Calculated properties

* Al6N5As (space group No. 157): r²SCAN density 3.573 g/cm³, mean distance to the nearest neighbour 1.936 Å, lattice constant a 5.634 Å, lattice constant c 5.188 Å, mean distance from Al to its 3 nearest neighbours 1.919 Å
* Zr8Cu2GaPd (space group No. 89): r²SCAN density 7.272 g/cm³, mean distance to the nearest neighbour 2.757 Å, lattice constant a 6.779 Å, lattice constant c 5.133 Å, mean distance from Ga to its 2 nearest neighbours 2.566 Å, mean distance from Pd to its 2 nearest neighbours 2.566 Å
* Sr4Ni3PdSe8 (space group No. 12): r²SCAN density 5.261 g/cm³, mean distance to the nearest neighbour 2.553 Å, lattice constant a 15.08 Å, lattice constant b 6.945 Å, lattice constant c 10.50 Å, β of the conventional cell 133.5 °
* Co4Pd8Ni3Pt (space group No. 160): PBEsol density 11.67 g/cm³, mean distance to the nearest neighbour 2.530 Å, lattice constant a 5.304 Å, lattice constant c 25.55 Å, mean distance from Ni to its 12 nearest neighbours 2.600 Å, mean distance from Pt to its 12 nearest neighbours 2.627 Å
* Na3LiH4Se4 (space group No. 3): PBEsol density 2.434 g/cm³, mean distance to the nearest neighbour 1.933 Å, lattice constant a 6.163 Å, lattice constant b 6.075 Å, lattice constant c 7.266 Å, β of the conventional cell 96.91 °
* TaNbPt3S2Se8 (space group No. 8): r2SCAN+D3(BJ) density 8.091 g/cm³, mean distance to the nearest neighbour 2.484 Å, lattice constant a 22.22 Å, lattice constant b 3.589 Å, lattice constant c 8.344 Å, β of the conventional cell 106.4 °
* Zn3HgS2Se2 (space group No. 5): PBEsol density 5.789 g/cm³, mean distance to the nearest neighbour 2.382 Å, lattice constant a 12.51 Å, lattice constant b 5.626 Å, lattice constant c 5.630 Å, β of the conventional cell 116.4 °
* Ti2Pt12ZnGa (space group No. 139): r²SCAN density 17.82 g/cm³, mean distance to the nearest neighbour 2.749 Å, lattice constant a 5.543 Å, lattice constant c 15.60 Å, mean distance from Ga to its 12 nearest neighbours 2.780 Å, mean distance from Zn to its 12 nearest neighbours 2.780 Å
* BaSrNiMoO6 (space group No. 216): PBEsol density 6.408 g/cm³, mean distance to the nearest neighbour 2.105 Å, lattice constant a 7.900 Å, mean distance from Ba to its 12 nearest neighbours 2.793 Å, mean distance from Sr to its 12 nearest neighbours 2.793 Å
* InBiSb2Ga2Te9 (space group No. 8): rev-vdW-DF2 density 6.646 g/cm³, mean distance to the nearest neighbour 2.910 Å, lattice constant a 19.98 Å, lattice constant b 4.238 Å, lattice constant c 13.76 Å, β of the conventional cell 127.3 °
* GdGaO3 (space group No. 12): PBEsol density 7.216 g/cm³, mean distance to the nearest neighbour 2.025 Å, lattice constant a 11.40 Å, lattice constant b 3.277 Å, lattice constant c 6.935 Å, β of the conventional cell 102.4 °
* CoIrSb2P2 (space group Pc): HSE06 density 8.974 g/cm³, mean distance to the nearest neighbour 2.358 Å, lattice constant a 6.100 Å, lattice constant b 6.054 Å, lattice constant c 6.117 Å, β of the conventional cell 114.2 °
* Nb8Zn2C4AsP (space group Imm2): r²SCAN density 7.471 g/cm³, mean distance to the nearest neighbour 2.323 Å, lattice constant a 3.244 Å, lattice constant b 25.06 Å, lattice constant c 5.620 Å, mean distance from P to its 6 nearest neighbours 2.570 Å
* LuSc3H4O4Se4 (space group Cm): HSE06 density 4.872 g/cm³, mean distance to the nearest neighbour 1.705 Å, lattice constant a 10.96 Å, lattice constant b 7.589 Å, lattice constant c 6.406 Å, β of the conventional cell 117.5 °
* Mn2Fe2PdNi5 (space group No. 47): PBEsol density 9.059 g/cm³, mean distance to the nearest neighbour 2.467 Å, lattice constant a 2.571 Å, lattice constant b 3.456 Å, lattice constant c 12.82 Å, mean distance from Fe to its 12 nearest neighbours 2.499 Å
* Ca4Mg6ZnIn3 (space group No. 1): r²SCAN density 3.213 g/cm³, mean distance to the nearest neighbour 3.013 Å, lattice constant a 6.071 Å, lattice constant b 7.831 Å, lattice constant c 8.956 Å, mean distance from Zn to its 10 nearest neighbours 3.108 Å
* Hf3V3Nb2Co4 (space group No. 139): PBEsol density 10.49 g/cm³, mean distance to the nearest neighbour 2.629 Å, lattice constant a 4.378 Å, lattice constant c 18.32 Å, mean distance from V to its 14 nearest neighbours 2.848 Å, mean distance from Hf to its 14 nearest neighbours 2.850 Å
* Sr2MgS2Br2 (space group No. 139): HSE06 density 3.710 g/cm³, mean distance to the nearest neighbour 2.762 Å, mean distance from Sr to its 14 nearest neighbours 3.520 Å
* TaSeS (space group No. 6): r2SCAN+D3(BJ) density 7.836 g/cm³, mean distance to the nearest neighbour 2.496 Å, lattice constant a 5.886 Å, lattice constant b 3.408 Å, lattice constant c 12.54 Å, β of the conventional cell 100.1 °
* Cr4Cu2CN (space group No. 25): PBEsol density 7.389 g/cm³, mean distance to the nearest neighbour 2.030 Å, lattice constant a 2.711 Å, lattice constant b 3.867 Å, lattice constant c 7.740 Å, mean distance from N to its 6 nearest neighbours 1.919 Å
* CaIn2Te3S (space group No. 5): HSE06 density 5.032 g/cm³, mean distance to the nearest neighbour 2.745 Å, lattice constant a 6.929 Å, lattice constant b 11.28 Å, lattice constant c 6.700 Å, β of the conventional cell 120.4 °
* Ca2Sr6NiPd (space group No. 38): PBEsol density 3.165 g/cm³, mean distance to the nearest neighbour 2.851 Å, lattice constant a 8.330 Å, lattice constant b 8.340 Å, lattice constant c 11.64 Å, mean distance from Pd to its 6 nearest neighbours 2.946 Å
* AlIn3Ga2Te6 (space group No. 8): r²SCAN density 6.314 g/cm³, mean distance to the nearest neighbour 2.949 Å, lattice constant a 14.29 Å, lattice constant b 4.292 Å, lattice constant c 12.09 Å, β of the conventional cell 115.1 °
* Ru2RhCo2Al5 (space group No. 6): r²SCAN density 7.404 g/cm³, mean distance to the nearest neighbour 2.499 Å, lattice constant a 6.506 Å, lattice constant b 2.948 Å, lattice constant c 6.524 Å, β of the conventional cell 90.19 °